{"formula": "ReNbW2S8", "case": "ultrathin sheet", "xc": "LDA", "mean distance to the nearest neighbour [Å]": 2.377, "height between the outermost atoms [Å]": 3.157, "lattice constant a [Å]": 6.263, "lattice constant b [Å]": 10.85, "mean distance from Re to its 6 nearest neighbours [Å]": 2.367, "mean distance from Nb to its 6 nearest neighbours [Å]": 2.419}
{"formula": "orthorhombic Pt2CoSi6", "sg": "No. 71", "xc": "GGA-PBEsol", "density [g/cm³]": 7.784, "mean distance to the nearest neighbour [Å]": 2.345, "lattice constant a [Å]": 3.903, "lattice constant b [Å]": 5.719, "lattice constant c [Å]": 11.81, "mean distance from Pt to its 8 nearest neighbours [Å]": 2.483}
{"formula": "hexagonal Fe4MnTa", "sg": "No. 186", "xc": "RPBE", "remark": "doubtful: it includes the strain energy of another functional's geometry", "formation energy [eV per atom]": -0.03}
{"formula": "Cs2ZrPAs", "sg": "Immm", "case": "(010) surface, 8.0 Å film", "xc": "GGA-PBE", "mean distance to the nearest neighbour [Å]": 2.961, "distance between the film's outermost nuclei [Å]": 6.079, "shortest distance between two atoms [Å]": 2.524}
{"formula": "rhombohedral Ca2F3Br", "sg": "No. 160", "xc": "r²SCAN", "mean electronic relative permittivity": 2.559}
{"formula": "AlAs", "case": "(11-20) thin film, ~9 Å thick, outermost As replaced by Sb", "xc": "GGA-PBE", "work function [eV]": 4.85}
{"formula": "rhombohedral ScSbSe2Te", "sg": "No. 160", "case": "ultrathin sheet, number of layers: 1", "xc": "PET-OMat-S+D3(BJ) (machine-learned potential)", "cleavage energy [J/m²]": 0.41}
{"formula": "orthorhombic GaIn2Sb3(100) surface", "sg": "No. 44", "case": "film thickness 6.8 Å", "xc": "r²SCAN", "calculated smallest direct gap [eV]": 0.778}
{"formula": "SnNiCuAg", "case": "(110) thin film, ~9 Å thick, outermost Sn replaced by Sb", "xc": "GGA-PBE", "density of states within about 0.2 eV of the Fermi level [states/eV per atom]": 0.431}
{"formula": "hexagonal PtBaSb", "sg": "No. 187", "case": "neutral Sb self-interstitial, 24-atom supercell, referenced to the pure elements", "xc": "r²SCAN", "formation energy [eV]": 1.50}
{"formula": "hexagonal GaInS2", "sg": "No. 186", "case": "ultrathin sheet, number of layers: 1", "xc": "r2SCAN+D4", "calculated band gap [eV]": 2.41}
{"formula": "AlZr3", "case": "(0001) thin film, ~10 Å thick, outermost Zr replaced by Hf", "xc": "LDA", "density of states within about 0.2 eV of the Fermi level [states/eV per atom]": 1.454}
{"formula": "CoFe", "sg": "R-3m", "case": "(10-10) surface, 5.0 Å film", "xc": "GGA-PBEsol", "mean distance to the nearest neighbour [Å]": 2.389, "distance between the film's outermost nuclei [Å]": 4.191, "shortest distance between two atoms [Å]": 2.360}
{"formula": "rhombohedral BiSbSeTe2", "sg": "No. 160", "xc": "PET-MAD-S 1.6+D3(BJ) (machine-learned potential)", "lowest optical phonon at the zone centre (negative if imaginary) [cm⁻¹]": 40.48}
{"formula": "rhombohedral B2NP", "sg": "No. 160", "case": "neutral missing P atom, 28-atom supercell, referenced to the pure elements", "xc": "LDA", "formation energy [eV]": 2.42}
{"formula": "β-Ta2N", "xc": "GGA-PBE", "density of states within about 0.4 eV of the Fermi level [states/eV per atom]": 0.369}
{"formula": "ZrCl3", "sg": "P63/mcm", "case": "neutral Zr vacancy, 24-atom cell, Cl-rich", "xc": "PET-OMat-S (machine-learned potential)", "remark": "doubtful: it includes the strain energy of another functional's geometry", "formation energy [eV]": -6.90}
{"formula": "monoclinic Al4GaP5", "sg": "No. 8", "xc": "GGA-PBEsol", "lattice constant a [Å]": 6.694, "lattice constant b [Å]": 3.865, "lattice constant c [Å]": 15.93}
{"formula": "Zr2SiGeO8", "sg": "C2", "case": "neutral O vacancy (next to 1 Si), 24-atom cell", "xc": "r²SCAN", "mean outward shift of the defect site's first shell of neighbours [Å]": -0.176, "largest shift of a host atom [Å]": 0.178}
{"formula": "trigonal ZnCd2O3", "sg": "No. 164", "xc": "MACE-MPA-0 (machine-learned potential)", "volume [Å³ per atom]": 12.4}
{"formula": "corundum-type In2O3(0001) surface", "case": "film thickness 9.8 Å", "experiment": "In2O3 (Ia-3): ionisation energy = 8.15 eV", "xc": "HSE06@PBE", "ionization energy [eV]": 7.62}
{"formula": "Ba2Sn", "sg": "Pnma", "case": "(010) surface, 11.1 Å film", "xc": "HSE", "calculated band gap [eV]": 0.48}
{"formula": "rhombohedral ZnHg4Se5(11-20) surface", "sg": "No. 160", "case": "film thickness 6.4 Å", "xc": "LAK", "electron affinity [eV]": 4.37}
{"formula": "Cu2Ni", "case": "(010) thin film, ~7 Å thick, outermost Cu replaced by Ag", "xc": "GGA-PBE", "work function [eV]": 4.62}
{"formula": "tetragonal Cr2Nb2CN", "sg": "No. 99", "xc": "GGA-PBEsol", "remark": "without LO-TO splitting", "highest zone-center phonon [cm⁻¹]": 645}
{"formula": "monoclinic W6C5(110) surface", "sg": "No. 12", "case": "film thickness 4.4 Å", "xc": "r²SCAN", "work function [eV]": 4.27}
{"formula": "monoclinic As2Se3", "sg": "No. 12", "xc": "PBE+D3(BJ)", "mean distance from Se to its 3 nearest neighbours [Å]": 2.635}
{"formula": "hexagonal GaCoHf(10-10) surface", "sg": "No. 189", "case": "film thickness 17.9 Å", "xc": "LDA", "work function [eV]": 3.98}
{"formula": "MgTe", "case": "(11-20) thin film, ~9 Å thick, outermost Te replaced by Se", "xc": "GGA-PBE", "ionization energy [eV]": 6.06}
{"formula": "rhombohedral Zn5S3Se2(11-20) surface", "sg": "No. 160", "case": "film thickness 3.9 Å", "xc": "GGA-PBEsol", "ionization energy [eV]": 6.00}
{"formula": "Ru2CoCuAl2", "sg": "Cmmm", "case": "(100) surface, 6.2 Å film", "xc": "r²SCAN", "density of states within about 0.2 eV of the Fermi level [states/eV per atom]": 0.771, "spin polarisation near the Fermi level [%]": -17.17, "largest spin moment on one atom [μB]": 1.918}
{"formula": "rhombohedral BiSb(11-20) surface", "sg": "No. 160", "case": "film thickness 11.1 Å", "xc": "GGA-PBEsol", "ionization energy [eV]": 4.38}